DFT results

According to PBE, Cl4 Co1 Li2 [Cmmm] has a theoretical smallest direct gap of 0.58 eV. At the PBE level, H4 Li2 Pd1 [I4/mmm] shows a theoretical smallest direct gap of 2.09 eV. According to HSE06, Au1 La1 O2 [Pmmn] has a theoretical smallest direct gap of 2.84 eV. According to HSE06, Cl8 I1 Sb1 [Cm] has a theoretical smallest direct gap of 2.69 eV. At the HSE06 level, Ba1 Mn1 Sb2 [Imm2] shows a theoretical smallest direct gap of 0.54 eV. According to HSE06, P1 Se5 Th1 Y3 [P21/m] has a theoretical smallest direct gap of 0.61 eV. At the HSE06 level, F6 In1 K1 Rb2 [R3] shows a theoretical smallest direct gap of 7.66 eV. According to HSE06, Pd3 Rb2 Se4 [Fddd] has a theoretical smallest direct gap of 1.80 eV. According to r2SCAN, Ag3SbCl6 [C2/m] has a theoretical smallest direct gap of 1.82 eV. At the HSE06 level, Na2 Pd1 Te2 [Immm] shows a theoretical smallest direct gap of 1.42 eV and a crystal density of 4.92 g/cm^3. At the HSE06 level, Zr2TiI6 [P21/m] shows a theoretical smallest direct gap of 0.89 eV. At the r²SCAN+U level, Ag1 Cr1 F7 [Imma] shows a theoretical smallest direct gap of 0.67 eV. According to r2SCAN, As1 Ba2 Eu1 O6 [Fm-3m] has a theoretical smallest direct gap of 0.43 eV. According to HSE06, barium hafnium sulfide [P63/mmc] has a theoretical smallest direct gap of 0.84 eV. According to HSE06, Ba3CeTe7 [Imm2] has a theoretical smallest direct gap of 0.85 eV. At the HSE06 level, ScHSe [P-6m2] shows a theoretical smallest direct gap of 1.47 eV. At the HSE06 level, C3 K2 O7 [C2] shows a theoretical smallest direct gap of 7.11 eV. At the r²SCAN+rVV10 level, H6 O6 Si1 Zn1 [R3] shows a theoretical smallest direct gap of 5.45 eV. At the HSEsol level, příbramite (CuSbSe2) [Pnma] shows a theoretical smallest direct gap of 1.03 eV, a theoretical E_gap with SO coupling of 0.78 eV, a crystal density of 6.11 g/cm^3 and a signed distance to the hull of all other phases (positive above) of 80 meV atom⁻¹. Measurements on it find an optical gap of 1.05 eV. According to HSE06, C4 Cl6 [C2] has a theoretical smallest direct gap of 4.59 eV. At the HSE06 level, calcium carbonate [P3221] shows a theoretical smallest direct gap of 7.51 eV and a crystal density of 2.73 g/cm^3. In the lab, CaCO3 (calcite, R-3c) shows a density of 2.71 g/cm³ (298 K). At the HSE06 level, Ag1 Cu5 I6 [P3m1] shows a theoretical smallest direct gap of 2.59 eV. At the HSE06 level, Cs1 F2 [I4/mmm] shows a theoretical smallest direct gap of 2.80 eV. At the HSE06 level, CuNbTe2 [P63mc] shows a theoretical smallest direct gap of 1.03 eV.